Simulation summary

HCHO adsorbed on Ru(10-15) / rev-vdW-DF2 / zero-point energy change on adsorption: 0.05 eV / net Bader charge on the adsorbate: -0.51 e / work function change on adsorption (one adsorbate per 1.35 nm²): 0.05 eV / highest harmonic wavenumber of the adsorbate: 2949 cm-1